Compound  Theory  Remark  Result
amorphous Al2Si2O7 on GaN  r2SCAN with hybrid band edges  a learned potential made the glass  hole injection barrier 1.68 eV
amorphous La1O0.91N0.39 on 4H-SiC  r2SCAN with hybrid band edges  a learned potential made the glass  hole injection barrier 0.0880 eV
GaN covered by amorphous Al₀.₅Zn₀.₅O₀.₉₁N₀.₂₃  r2SCAN with hybrid band edges  a learned potential made the glass  hole injection barrier 0.484 eV
ML Bi₂Te₃/TaC (100) interface  r2SCAN+rVV10 with HSE06 band edges  this method failed a lab check: a barrier's change between two contacts, against spectra  EF − Ev at the interface 1.55 eV